First-principles data

SnAl2Ru3 [P-3m1] | DFT (LDA) | volume 14.0 Å3/atom